Calculated properties

According to r2SCAN+U, ZnFeF4 (#65) has an average volume of zinc atoms by Bader partitioning of 8.7 Å3, an average volume of iron atoms by Bader partitioning of 9.6 Å3 and an average volume of fluorine atoms by Bader partitioning of 13.2 Å3.

According to r²SCAN, Ta3W4Cr (#123) has a shear elastic modulus of 98.6 GPa, an elastic modulus (E) of 263 GPa, a Poisson's coefficient ν of 0.34, a mass per unit volume of 17.2 g/cm3, a K of 266 GPa and a universal anisotropy factor AU of 0.13.

At the r2SCAN+rVV10 level, AgPb2NpS5 (#36) shows an EFG Vzz (Ag) of -8.69 ×10²¹ V/m² and a (Vxx − Vyy)/Vzz at the Ag site of 0.72.

According to r²SCAN, MgNiCuGa (#216) has a reflectivity at 450 nm of 56 %, a reflectivity at 550 nm of 34 %, a reflectivity at 633 nm of 41 % and a reflectivity at 650 nm of 45 %.

At the r2SCAN+rVV10 level, C18H28N2Si2 (#2) shows a conduction-band effective mass of 7.20 mₑ.

At the r²SCAN level, Sr2Rh4Sn3As (P-4m2) shows an incompressibility of 102 GPa.

At the r²SCAN level, Ta3Zn3N (#227) shows a minimum tantalum–nitrogen bond distance d_min of 2.15 angstrom and a smallest zinc–zinc separation d_min of 2.50 angstrom.

According to r2SCAN+U, Ba2Cu3ScO6 (#123) has a mean atomic volume of 14.2 Å3/atom.

According to r2SCAN shifted to the HSE06 gap+SOC, Li2PbGeS4 (I-42m) has a calculated E_onset − Eg of 0.06 eV, a photon energy at which the direct absorption coefficient reaches 10 μm⁻¹ of 2.73 eV, a linear absorption coefficient (direct transitions, 589 nm) of 0.00 per μm and an ideal solar cell efficiency η (thickness L = 0.5 μm, direct absorption) of 17.3 %.

At the r²SCAN level, Th2PbC (#166) shows a mean atomic volume of 25.6 Å3/atom.

According to r2SCAN shifted to the HSE06 gap, SrB2S4 (Cc) has a refractive index at 589 nm in a direction 46° from the a axis of 2.21, a refractive index at 589 nm for light polarized along b of 2.28 and a refractive index n for 589 nm light polarised at 26° to the c axis of 2.32.

At the r²SCAN level, EuSi (Cmcm) shows a mean net atomic charge of Eu from Bader analysis of 1.18 e and a mean net atomic charge of Si from Bader analysis of -1.18 e.

At the r2SCAN+rVV10 level, Cs2LiPuI6 (#12) shows a conduction-band effective mass of 30.00 mₑ.

At the r²SCAN level, La2Rh4Ga3Ge (#115) shows an average volume of lanthanum atoms by Bader partitioning of 21.1 Å3, an average volume of rhodium atoms by Bader partitioning of 21.0 Å3, an average volume of gallium atoms by Bader partitioning of 14.8 Å3 and an average volume of germanium atoms by Bader partitioning of 17.1 Å3.

According to r²SCAN, Ca2NbO3N (#36) has an incompressibility of 113 GPa.

According to r²SCAN, CaCu2S2 (#62) has a ΔE_hull of 56 meV atom⁻¹, a crystal binding energy relative to isolated atoms of 4.22 eV atom⁻¹ and a mass per unit volume of 4.53 g/cm3.

According to r²SCAN, Cu2C2N3H2Br2 (#15) has a pressure derivative of the band gap of -20.3 meV/GPa, a calculated ∂Eg/∂(ln V) of 0.53 eV, a calculated volume deformation potential of the minimum direct band gap of 0.43 eV, a fractional change in magnetic moment per fractional change in volume of 0.09 and a K of 26.3 GPa.

According to r²SCAN, Ba3GaGe3 (Imm2) has an electron occupation of the 5p subshell per barium atom of 6.0, a centre of gravity of the occupied Ba 5p states with respect to the Fermi energy of -14.13 eV, an electron occupation of the 4s subshell per gallium atom of 1.2, a centre of gravity of the occupied Ga 4s states with respect to the Fermi energy of -6.77 eV, an electron occupation of the 4p subshell per gallium atom of 2.5 and a centre of gravity of the occupied Ga 4p states with respect to the Fermi energy of -3.20 eV.

According to r²SCAN, KZnIn6 (#123) has a mean net atomic charge of K from Bader analysis of 0.77 e, a mean net atomic charge of Zn from Bader analysis of -0.21 e and a mean net atomic charge of In from Bader analysis of -0.09 e.

According to r²SCAN, YPd3Ge2 (#194) has an electron occupation of the 4d subshell per yttrium atom of 2.0, a centre of gravity of the occupied Y 4d states with respect to the Fermi energy of -2.64 eV, an electron occupation of the 4d subshell per palladium atom of 9.3, a centre of gravity of the occupied Pd 4d states with respect to the Fermi energy of -3.51 eV, an electron occupation of the 4s subshell per germanium atom of 1.4 and a centre of gravity of the occupied Ge 4s states with respect to the Fermi energy of -9.14 eV.

At the r2SCAN+rVV10 level, KNpCl6 (R-3) shows an EFG Vzz (K) of -0.31 ×10²¹ V/m², a (Vxx − Vyy)/Vzz at the K site of 0.25, a modulus of the potassium nuclear quadrupole coupling e²Qq/h of 0.457 MHz, a frequency of the uppermost K NQR line of 0.231 MHz, an EFG Vzz (Cl) of 6.14 ×10²¹ V/m² and a (Vxx − Vyy)/Vzz at the Cl site of 0.54.

According to r²SCAN, LaCo2As2 (#129) has a density of states at the Fermi energy of 0.53 per eV per atom.

At the r²SCAN level, Y4As2PS (#10) shows a 46 component of the elastic stiffness tensor in Voigt notation of 18.7 GPa.

At the r2SCAN+rVV10 level, RbGaCl3 (#14) shows an effective mass of holes at an angle of 5° to [10−1] of 8.1 mₑ, a hole effective mass at 26° from the normal to the bc plane of 10 mₑ and a mh* along b of 14 mₑ.

According to HSE, V4CTe5 (#12) has a calculated band-gap energy of 0.00 eV.

According to r²SCAN, Mg4NiAg3 (P4/mmm) has a PDOS(EF) of nickel 3d orbitals per eV per atom of Ni of 0.71 and a PDOS(EF) of silver 4d orbitals per eV per atom of Ag of 0.027.

At the r²SCAN level, K3Hg11 (#71) shows a real permittivity ε′ at 633 nm of 1.6 and an ε″(633 nm) of 15.

According to r²SCAN, NaLiTb2Se4 (#74) has a minimum terbium–selenium bond distance d_min of 2.86 angstrom, a minimum lithium–selenium bond distance d_min of 2.93 angstrom and a minimum sodium–selenium bond distance d_min of 2.95 angstrom.

According to r²SCAN, YSc4 (I4/mmm) has a ΔHf of 0.08 eV atom⁻¹.

According to r2SCAN+rVV10 shifted to the HSE06 gap, RaPbSe2 (Pmm2) has a RI at 589 nm (along a) of 3.45, a refractive index at 589 nm for light polarized along b of 4.09 and a nc(589 nm) of 3.03.

According to r2SCAN+rVV10, Ba3BAsS7 (#62) has a mh* along b of 0.51 mₑ, a hole effective mass along the c axis of 15 mₑ and a hole effective mass along the a axis of 19 mₑ.

According to HSE, RbIn(CO3)2 (#148) has a calculated minimum direct energy gap of 5.94 eV and a calculated Eg (with SOC) of 5.34 eV.